* Sr₈P₅I [I-4]: AMSET without the carriers' screening of phonons (r²SCAN's bands fitted to HSE06's, with spin-orbit coupling) AMSET-calculated hole mobility μh at 600 K 6 cm² V⁻¹ s⁻¹, maximum p-type power factor at 600 K from AMSET 4.0 μW/(cm K²), AMSET-predicted Seebeck coefficient α at nh = 10¹⁹ cm⁻³ and T = 600 K 401 μV/K, maximum p-type thermoelectric figure of merit at 600 K (assumed κL) 0.21, hole mobility μh at 600 K along the second-highest-mobility axis (AMSET) 6 cm² V⁻¹ s⁻¹, intrinsic hole–polar-phonon scattering rate at 600 K 274.8 per ps
* RuB₄ [Pmmn]: r²SCAN majority-minus-minority spin polarisation of the current 0.00 %, smallest principal value of the plasma frequency tensor 1.77 eV, maximum directional plasma frequency ωp,max 3.53 eV, ρλ 49.9 10⁻¹⁶ Ω m², resistivity–mean free path product along the most favorable axis 26.9 10⁻¹⁶ Ω m², resistivity times electron mean free path along the axis where the product is largest 89.9 10⁻¹⁶ Ω m²
* Ti₃SiN₂ [P6₃/mmc]: isotropic Eliashberg theory in r²SCAN r2SCAN-based isotropic Migdal–Eliashberg critical temperature corrected for spin-orbit interaction where applicable 3.0 K
* Cu6SnO8 [Fm-3m]: r²SCAN+U ΔEf -0.99 eV per atom